Calculated properties

According to r2SCAN meta-GGA, Tl2TeO3 (P21/c) has a r2SCAN electronic dielectric constant of 5.50.
At the linear response in PBEsol level, RhCuBe2 (#225) shows an electron-phonon mass enhancement parameter λ of 0.31.
According to r2SCAN meta-GGA, Pb2Si5N8 (Pmn21) has a net magnetic moment μ of 0.0 μB per atom.
According to r2SCAN meta-GGA, SrIBrF (#12) has a crystallographic density D_x of 4.51 g cm⁻³ and an E_coh of 3.81 eV per atom.
According to DFT (PBEsol), TaBeB (#187) (wavelength: 633, thickness: 10) has a CIELAB chroma of 1, a solar absorptance α_s (flat surface) of 45 %, a light transmittance τ_v for a 10-nm-thick layer of 21 % and a width of the energy window where the principal components of Re ε differ in sign of 0.00 eV.
At the DFT (PBEsol) level, ordered Ge0.75Si0.25 (#122) (temperature: 300) shows a maximum directional κ_lat at room temperature from the phonon BTE with PBEsol force constants of 42.44 W m⁻¹ K⁻¹, a lattice thermal conductivity along the least conductive direction at room temperature (BTE, PBEsol) of 36.72 W m⁻¹ K⁻¹, a PBEsol-BTE phonon thermal conductivity anisotropy factor (maximum/minimum) at room temperature of 1.16, an average κ_L at room temperature without isotope scattering (PBEsol, phonon BTE) of 45.08 W m⁻¹ K⁻¹, a mean relative phonon linewidth at room temperature (BTE, PBEsol) of 0.4 % and a phonon mean free path at 50% cumulative lattice thermal conductivity at room temperature (BTE, PBEsol) of 564.3 nm.
At the r2SCAN meta-GGA level, DyMoO4 (#88) shows an E_f of -2.9 eV per atom.
According to r2SCAN+rVV10, from the Fermi surface, Ca3Zn2Ga2 (Immm) has a ⟨ω_p⟩ of 4.12 eV.
At the r2SCAN meta-GGA level, La7Pd3 (#186) shows a net magnetic moment μ of 0.0 μB per atom.
At the phonons alone in PBEsol, at 300 K level, Sc2InC MAX phase shows an electronic mean free path ℓ at room temperature of 9.2 nm.
At the r2SCAN meta-GGA level, Lu2Zn3P4 (#194) shows an atomic volume of 19 A^3/atom.
According to DFT (PBE), KTl2 (#74) has a net magnetic moment μ of 0.0 μB per atom.